Simulation summary

a Si dangling bond (backed by three O) near the interface of SiO2 on Si(110), 4.3 Å into the amorphous SiO2 from interface 2, total charge 0, reaction: Si-H + HF → Si-F + H2 by r2SCAN + harmonic transition-state theory (remark: one path at one site in one model; only H's modes are counted; no tunnelling; not checked against measurements) -> kinetic isotope effect on the reverse rate, hydrogen over deuterium (at 125 °C) 1.6, kinetic isotope effect on the reverse rate, hydrogen over deuterium (at 400 °C) 1.8
dangling bond of O3≡Si• type near the SiO2/Si0.75Ge0.25(001) interface (Si0.75Ge0.25 strained to Si), 3.6 Å into the amorphous SiO2 from interface 2, total charge 0, reaction: Si-H + NH3 → Si-NH2 + H2 by r2SCAN + harmonic transition-state theory (remark: one path at one site in one model; the products have a lower arrangement; only H's modes are counted; no tunnelling; not checked against measurements) -> kinetic isotope effect on the reverse rate, hydrogen over deuterium (at 125 °C) 1.8, kinetic isotope effect on the reverse rate, hydrogen over deuterium (at 400 °C) 1.9